Calculated properties

optB88-vdW//r²SCAN+rVV10 predicts that the reaction MoCl5 → MoCl4* + Cl* at a full inhibitor layer of butanethiol (bound by BuSH → C4H9S* + ½ H2; 6.5 per nm²) on pristine (110) surface of NiAl (0.92 nm² of surface per supercell) (remark: not checked against measurements; a surface atom is drawn up, over an unknown barrier; the inhibitors move aside, over an unknown barrier) has a reaction energy before product desorption, relative to the separated reactants of 0.17 eV. r²SCAN+rVV10 predicts that the reaction [C2H3O2]* + Hf(NO3)4 → NO3* + [C2H3O2]Hf(NO3)3* at a full inhibitor layer of acetic acid (bound by AcOH + OH* → C2H3O2* + H2O; 6.7 per nm²), less one molecule per cell, on amorphous HfO₂ film surface with an areal OH density of 6.7/nm² (1.19 nm² of surface per supercell) (remark: not checked against measurements; one patch of a glass that a learned potential made) has a reaction energy before product desorption, relative to the separated reactants of -0.73 eV. optB88-vdW//r²SCAN+rVV10 gives the reaction Ru(tmm)(CO)3 → Ru(tmm)(CO)2* + CO (Ru(tmm)(CO)3 = tricarbonyl(trimethylenemethane)ruthenium) at a full inhibitor layer of phenol (bound by phenol → C6H5O* + H*; 1.7 per nm²), less one molecule per cell, on a-Si₃N₄ with 4.3 NH₂/nm² and 4.3 NH/nm² (1.16 nm² of surface per supercell) (remark: not checked against measurements; its edge-sharing tetrahedra may be unusually reactive; one patch of a glass that a learned potential made; the slab has a lower form) a reaction energy before product desorption, relative to the separated reactants of -0.04 eV and a reaction energy including product desorption, relative to the separated reactants of 0.26 eV. HSE06-D3(BJ)//r²SCAN+rVV10 gives the reaction O-H* + Hf(NMe2)4 → O-Hf(NMe2)3* + HNMe2 (Hf(NMe2)4 = tetrakis(dimethylamido)hafnium) at a full inhibitor layer of (dimethylamino)trimethylsilane (bound by SiMe3(NMe2) + H* → SiC3H9* + C2H7N; 2.8 per nm²) on wurtzite-type CoO(0001) surface with a bridging OH coverage of 5.7 nm⁻² (model of the native oxide of Co) (1.40 nm² of surface per supercell) (remark: not checked against measurements; a product has no bond to the surface, and might desorb; a surface atom is drawn up, over an unknown barrier; its electronic state is in doubt) a reaction energy before product desorption, relative to the separated reactants of 1.50 eV.